Computed values

VPtGa in No. 107, (110) facet, 3.9 Å film / r²SCAN / near-Fermi-level density of states (DOS, window half-width ≈ 0.2 eV) 0.926 states/eV per atom